DFT results

[DFT-r2SCAN] Mg2Ta2V2O9 (P-3c1): energy of formation = -2.90 eV per atom
[DFT-r2SCAN] LiNi4O5 (C2/m): energy of formation = -1.30 eV per atom
[DFT-r2SCAN] MgCdSi2As2P2 (P1): energy of formation = -0.36 eV per atom
[DFT-r2SCAN] Zr2TiO3 (P-6): energy of formation = -2.83 eV per atom
[DFT-PBEsol] LiVS2 (R3m): energy of formation = -1.25 eV per atom
[r2SCAN+rVV10] TiSeS (P63mc), NM calculation: energy of formation = -1.36 eV per atom
[DFT-r2SCAN] V3ON (R-3): energy of formation = -1.36 eV per atom
[DFT-r2SCAN] CaScHg2 (Fm-3m): energy of formation = -0.50 eV per atom
[r2SCAN+rVV10] NH4In4I5 (Cmm2): energy of formation = -0.48 eV per atom
[DFT-r2SCAN] TiVON (P4/mmm): energy of formation = -2.02 eV per atom
[DFT-r2SCAN] rubidium hydride (RbH) (P63/mmc): energy of formation = -0.24 eV per atom [measured: RbH (Fm-3m): formation enthalpy -54.4 kJ/mol (298 K)]
[DFT-r2SCAN] AcSn3 (Fm-3m): energy of formation = -0.50 eV per atom
[r2SCAN+rVV10] Pd4Cu2AgH3 (I4mm): energy of formation = -0.10 eV per atom
[r2SCAN+U] Cs3GaO3 (C2/m): energy of formation = -1.76 eV per atom
[r2SCAN+D4] zirconium dichloride (ZrCl2) (P63/mmc): energy of formation = -2.02 eV per atom [measured: ZrCl2 (phase not stated): formation enthalpy -120 kcal/mol (single crystal, 298.15 K)]
[DFT-r2SCAN] Mg6Pt3Sn (P4/mmm): energy of formation = -0.59 eV per atom
[DFT-r2SCAN] elpasolite Cs2NaScF6 (Fm-3m): energy of formation = -3.60 eV per atom
[DFT-HSE06] Y2CS (P63/mmc): energy of formation = -1.43 eV per atom
[r2SCAN+rVV10] Rb2BaGeTe4 (P212121): energy of formation = -1.09 eV per atom
[vdW-DF-cx] W3MoSe8 (P-6m2): energy of formation = -0.60 eV per atom
[DFT-r2SCAN] KYZr2Te6 (P-31m): energy of formation = -1.28 eV per atom
[DFT-PBEsol] Nb2GeSi2As (P4mm): energy of formation = -0.59 eV per atom
[r2SCANh] tantalum oxynitride (TaON) (Pca21): energy of formation = -2.14 eV per atom
[DFT-HSE06] HgCd3As2I3 (Pbca): energy of formation = -0.43 eV per atom
[DFT-r2SCAN] Ca3Hg3Sb4 (Cmc21): energy of formation = -0.66 eV per atom
[DFT-r2SCAN] Li11Ga2Al7 (R-3m): energy of formation = -0.19 eV per atom
[DFT-r2SCAN] Cs4Cu10Au5 (P4/n): energy of formation = -0.01 eV per atom
[DFT-r2SCAN] ordered Sc0.125Al0.875N (P3m1): energy of formation = -1.62 eV per atom
[PBE0] Ti2O3F2 (Immm): energy of formation = -3.35 eV per atom
[DFT-HSE06] Bi3NbO7 (P-1): energy of formation = -1.68 eV per atom
[DFT-HSE06] IrBeB3 (Pmn21): energy of formation = -0.23 eV per atom
[DFT-r2SCAN] tetragonal pentamolybdenum trisilicide (I4/mcm): energy of formation = -0.40 eV per atom [measured: formation enthalpy -74.1 kcal/mol (298 K)]